The recoil ejection of Cl from the surface of Cl/Ge(100)-(2×1) (two Cl per dimer, one on each atom) (kick along the outward normal to the Cl atom, which has 1 Cl-Ge bond to the surface and is outermost, 1.28 nm² cell at 0 K, one trajectory after a recoil of 4.043 eV) was studied in r2SCAN molecular dynamics, where its force pulling the Cl back (at 13.19 fs) equals 2.43 eV/Å, its force pulling the Cl back (at 25.24 fs) equals 2.05 eV/Å, its force pulling the Cl back (at 43.66 fs) equals 1.47 eV/Å, its force pulling the Cl back (at 68.14 fs) equals 0.65 eV/Å and its force pulling the Cl back (at 99.4 fs) equals 0.27 eV/Å.